Formula; Space group; Case; measured; Functional; Remark; Result
Sn2Ge3Si3; Amm2; -; -; DFT (r2SCAN); -; cell volume per atom 24.6 A^3/atom
monoclinic Pb₂Mn₂S₃Te; Pm; -; -; HISS; "not the ground state; doubtful"; hole conductivity effective mass (directional harmonic mean) 0.532 mₑ
V3W2Al; P4/mmm; -; -; DFT (r2SCAN); -; "density of electronic states g(E) within roughly 0.2 eV on either side of the Fermi level 0.708 states/eV per atom; Drude plasma energy ħω_p averaged over directions 3.028 eV; free-carrier plasma energy in the ab plane 3.268 eV; Drude ħω_p (c-axis component) 2.480 eV; product of resistivity and electron mean free path, averaged over directions 16.68 10⁻¹⁶ Ω m²; in-plane ρλ product 14.73 10⁻¹⁶ Ω m²"
rhombohedral MgZn₄S₄Se; R3m; ε_biax = +2% in the (0001) plane; -; DFT (r2SCAN); -; cell volume per atom 21.4 A^3/atom
orthorhombic Sc₂Pd₂AgAu; Amm2; -; -; MS-PBEl; -; density of electronic states g(E) within roughly 0.2 eV on either side of the Fermi level 0.579 states/eV per atom
Hf2CB; P4/nmm; -; -; DFT-LDA; -; density of electronic states g(E) within roughly 0.2 eV on either side of the Fermi level 0.322 states/eV per atom
Pb5SSeTe3; R3m; -; -; DFT (r2SCAN); doubtful; "relative permittivity εr (electronic contribution, averaged over directions) 19.61; polarization-averaged long-wavelength refractive index 4.428"
tetragonal TaCrN; P4/nmm; at the lattice parameters of ZrCrN; -; PET-OMat-S (machine-learned potential); without LO-TO splitting; top zone-centre optical mode 547 cm-1
IrCo7; Fm-3m; -; -; DFT (PBEsol); -; "stiffness matrix element C44 173.8 GPa; highest spin magnetic moment among all atomic sites 1.890 μB; Poisson's ratio (Hill) 0.275; longitudinal sound velocity vl (polycrystalline) 5.954 km s⁻¹; speed of sound (shear waves, polycrystal) 3.316 km s⁻¹; elastic-constant Debye temperature TD 494.7 K"
NiAs-type MgTe; P63/mmc; +3% shear strain between [1-100] and [11-20]; unstrained MgTe (β, wurtzite, P63mc): static permittivity = 6.1; DFT-LDA; -; total (electronic + ionic) dielectric constant 18.9
monoclinic NbAl; P2₁/m; -; -; DFT (r2SCAN); -; "density of electronic states g(E) within roughly 0.2 eV on either side of the Fermi level 0.497 states/eV per atom; avg. Fermi velocity vF 4.498 10⁵ m/s; Drude plasma energy ħω_p averaged over directions 4.459 eV; product of resistivity and electron mean free path, averaged over directions 13.57 10⁻¹⁶ Ω m²"
trigonal NbW₂RuN₄; P3m1; -; -; PET-MAD-S 1.6 (machine-learned potential); -; cell volume per atom 10.2 A^3/atom
Ba2GdTaO6; Fm-3m; -; -; hybrid DFT (HSE06); -; magnetic moment per atom 0.70 μ_B/atom
cubic Ta₆PdSb; Pm-3; -; -; WC; -; density of electronic states g(E) within roughly 0.2 eV on either side of the Fermi level 1.444 states/eV per atom
tetragonal YRh₂PtB; P4/mmm; -; -; DFT (r2SCAN); doubtful; "phonon-induced electrical resistivity parallel to the basal plane at room temperature 11.68 micro-ohm cm; phonon-limited resistivity along the c axis at room temperature 28.03 micro-ohm cm; electron-phonon coupling constant λ 0.050; mean free path le of conduction electrons at room temperature 112.7 nm"
monoclinic BaLiBSe₃; C2/m; at a pressure of 6 GPa; -; DFT (PBEsol); -; cell volume per atom 20.9 A^3/atom